Simulation summary

Formula & Space group & Method & Modulus of rigidity (G) [GPa] & E [GPa] \\
\hline
HfZrO2S2 & P21 & r²SCAN & 61 & 161 \\
TiSi₂P₂SeS & Pnma, no. 62 & r²SCAN & 19 & 47 \\
LiSrBiMoO6 & P21 & r²SCAN & 32 & 81 \\
TaW₂B₂ & P4/mbm, no. 127 & r²SCAN & 192 & 481 \\
Ti₂₂Ta₂O₄₉ & Pmm2, no. 25 & r2SCAN+U & 60 & 165 \\
PtN2 & Pa-3 & r²SCAN & 205 & 506 \\
CuZn₃S₄ & I-42m, no. 121 & r²SCAN & 27 & 73 \\
TiMoGa6 & Cmmm & r²SCAN & 92 & 224 \\
BiSb2Te3 & P-3m1 & r2SCAN+rVV10 & 21 & 52 \\
BiHfTaO₆ & P312, no. 149 & r²SCAN & 68 & 177 \\
ordered CsSbTe₀.₂₅SeS₀.₇₅ & P-1, no. 2 & r2SCAN+rVV10 & 9 & 24 \\
HfTi2Mo3C6 & P63/mcm & r²SCAN & 213 & 520 \\
La7Cu6RhO21 & R-3 & r²SCAN & 65 & 173 \\
AgPt2IrSe6 & P-31m & r2SCAN+rVV10 & 23 & 60 \\
VO[BO₂F(OH)] & P-1, no. 2 & r2SCAN+U+rVV10 & 27 & 61 \\
LiTaSiO₅ & Pnma, no. 62 & r²SCAN & 67 & 171 \\
Rb₂PaTaO₆ & Imma, no. 74 & r²SCAN & 62 & 156 \\
Cu₅AuGa₂Al₄O₁₂ & P2/m, no. 10 & r²SCAN & 80 & 211 \\
Zn₃Sn₃As₂P₄ & I-42d, no. 122 & r2SCAN+rVV10 & 41 & 103 \\
KBa₃TaO₆ & R-3c, no. 167 & r²SCAN & 40 & 104 \\
Cu2Si2As2SeS & Pm & r²SCAN & 42 & 108 \\
V₆C₅ & P3₁12, no. 151 & r²SCAN & 186 & 447 \\
DyRuB₂ & Pnma, no. 62 & GGA-PBEsol & 119 & 299 \\
W₃Tc₇CoSi₅ & R3m, no. 160 & r²SCAN & 103 & 274 \\
Rb₂Li₄VSbS₈ & P-42m, no. 111 & r2SCAN+rVV10 & 14 & 36 \\
SrB₂Se₄ & P2₁/c, no. 14 & r²SCAN & 22 & 56 \\
ordered ZrFeGe₀.₅Si₀.₅ & P-6, no. 174 & r²SCAN & 87 & 217 \\
Li₂WO₄ & I-4, no. 82 & r²SCAN & 23 & 57 \\
LaAcO₂ & R-3m, no. 166 & r²SCAN & 59 & 144 \\
Pt₁₄IrMoS₁₆ & Cm, no. 8 & r²SCAN & 52 & 140 \\
Ba₂VAs₃ & Pnma, no. 62 & r²SCAN & 22 & 56 \\
Li13Zn11N12 & Pmm2 & r²SCAN & 90 & 217 \\